According to DFT (r2SCAN), ThCr2Si2-type BaRh2As2 has a computed VBM–CBM gap of 0.00 eV. At the DFT (r2SCAN) level, Pb4ZnF10 (lead zinc fluoride) [#139] shows a computed VBM–CBM gap of 4.10 eV. At the hybrid DFT (HSE06) level, VON [P4/nmm] shows a computed VBM–CBM gap of 0.75 eV. According to evGW0, K2SiCl6 [Fm-3m] has a computed VBM–CBM gap of 6.48 eV. At the HSE06+D3 level, defect chalcopyrite HgAl2Se4 [I-4] shows a computed VBM–CBM gap of 2.56 eV. According to DFT (r2SCAN), Hg2SCl2 [#122] has a computed VBM–CBM gap of 0.68 eV. According to DFT (PBEsol), NiRhSb2Te2 [#2] has a computed VBM–CBM gap of 0.00 eV. At the DFT (r2SCAN) level, Pb4SF6 [#215] shows a computed VBM–CBM gap of 3.13 eV.